First-principles data

| compound | symmetry | system | theory | remark | result |
|---|---|---|---|---|---|
| InAl₂As₃ | P3m1 | [0001] axis strained uniaxially by +2.4% | GFN1-xTB (tight binding) | without LO-TO splitting | highest phonon wavenumber at q = 0 (without LO–TO splitting) 343 1/cm |
| Cs₅RbCl₆ | P3̄m1 | - | PBE+D3(BJ) | - | ΔHf -2.16 eV atom⁻¹ |
| WMo5 | C2/m | +2% biaxial strain in the (100) plane | MACE-MPA-0 (machine-learned potential) | - | strain energy Es 15.98 meV atom⁻¹; mean biaxial stress (tension positive) 7.846 GPa |
| TiMo₃ | Cmmm | - | EAM (force field) | - | G_Hill 94.24 GPa; Hill-averaged Young's modulus 245.8 GPa; Poisson's ratio νH in the Hill approximation 0.304; speed of sound (longitudinal, polycrystalline) 6.207 km s⁻¹; vt (polycrystal) 3.293 km s⁻¹; θD from elastic constants 434.5 K |